First-principles data

We ran r2SCAN+rVV10 on the (10-14) surface of NaAlS2 (R-3m) and found that its surface energy is 0.45 J/m².